Simulation summary

Compound	Space group	System	Method	K$_{0}$ [GPa]
MnCo$_{5}$Tl$_{6}$ intermetallic	Cmmm	-	PET-OMat-S (machine-learned potential)	114
ScYCSe	P6$_{3}$mc	-	PET-OMAD-S (machine-learned potential)	107
NbMoGa$_{6}$ intermetallic	P4/mmm	lattice parameters set to NbMoAl$_{6}$ values	DFT-PBEsol	136
C$_{2}$H$_{6}$N$_{10}$S$_{2}$	P$\bar{1}$	-	rVV10	24
W$_{4}$Al$_{3}$ intermetallic	I4/mmm	-	PET-OMAD-S (machine-learned potential)	200
MnPdS$_{2}$ (manganese palladium sulfide)	R$\bar{3}$m	-	PET-OMat-S (machine-learned potential)	93
Sc$_{5}$AsSe$_{4}$	Immm	-	MACE-MPA-0 (machine-learned potential)	72
Lu$_{6}$As$_{3}$Sb$_{2}$Bi	C2/m	-	SevenNet-0 (machine-learned potential)	69